* SrGe4Se5 (Immm, orthorhombic): OFR2 hole effective mass mh* harmonically averaged over directions 0.127 m_e
* YHfN2 (R-3m, rhombohedral): MS-PBEl mean atomic volume 12.9 Å3/atom
* MnAlF5 (Immm): vdW-DF2 net magnetization 0.71 μB/atom
* ordered Al0.75In0.25Te (I-42m, tetragonal): PET-OMat-S (machine-learned potential) highest zone-center phonon frequency of the computed cell 286.0 1/cm
* Hf2NbTiN4 (Pmm2, orthorhombic): LAK density of states within about 0.2 eV of the Fermi energy 0.342 states/eV per atom
* AgCl3 (R-3m): PBEsol (remark: without LO-TO splitting) highest phonon wavenumber at q = 0 (without LO–TO splitting) 278 1/cm
* ordered Mg0.5Zn0.5Sc (P4mm, tetragonal): PBEsol mean atomic volume 20.5 Å3/atom
* Ta5MoN6 (Imm2): HSE06 density of states within about 0.4 eV of the Fermi energy 0.202 states/eV per atom
* ordered MgSe0.5Te0.5 (R-3m, rhombohedral): r²SCAN mean atomic volume 23.3 Å3/atom
* ZrNbMoIr (F-43m): HSE06 bulk modulus B0 230 GPa
* ordered InP0.875As0.125 (R3m, rhombohedral): PET-OMAD-S (machine-learned potential) bulk modulus B0 63 GPa
* Ir3Zn (Pmmm, orthorhombic): HSE06 isotropic aggregate VS 2.644 km s⁻¹, Debye temperature from elastic constants 365.8 K